Crystal	Symmetry	Functional	Result
Cd2HgMg6	P-62m, No. 189	r2SCAN	CIELAB lightness 94; CIELAB a* (+ red, − green) 0.00; CIELAB yellow-blue coordinate b* 0.00; colour coordinate C* (CIELAB) 0.00
V4OF11	P-1, No. 2	r²SCAN+U	formation energy -3.12 eV per atom
AgAcS2	P-42_1m, No. 113	r²SCAN+rVV10 shifted to the HSE06 gap	calculated absorption onset energy minus bandgap 0.58 eV; direct absorption edge (α = 10 μm⁻¹) 3.66 eV; direct contribution to the absorption coefficient at 589 nm 0.00 per μm; ideal PCE at 0.5 μm absorber thickness (direct transitions only) 5.4 %
Ni3MnZrSc	R3m, No. 160	r2SCAN	spectral width of the hyperbolic regime 0.00 eV; avg. Im ε_inter for λ from 800 to 2500 nm 46
AlAgMg6Ba2	R-3m, No. 166	r2SCAN	per-atom electron population of the occupied Ba(5p) states 6.0; centre of gravity of the occupied Ba 5p states with respect to the Fermi energy -14.41 eV; per-atom electron population of the occupied Ag(4d) states 9.9; centre of gravity of the occupied Ag 4d states with respect to the Fermi energy -5.59 eV; per-atom electron population of the occupied Al(3p) states 3.9; centre of gravity of the occupied Al 3p states with respect to the Fermi energy -1.83 eV
K2Pb4Si8O21	P-1	r2SCAN	mean K Bader volume 20.4 Å^3; mean Pb Bader volume 26.1 Å^3; mean Si Bader volume 2.8 Å^3; mean O Bader volume 17.1 Å^3
Ba2Sb3	P2_1/c, No. 14	r²SCAN+rVV10	nearest-neighbour Sb–Sb distance 2.86 Å; shortest Ba–Sb distance 3.47 Å
GaV2	Pnma, No. 62	r2SCAN	average Bader charge of V 0.49 e; average Bader charge of Ga -0.99 e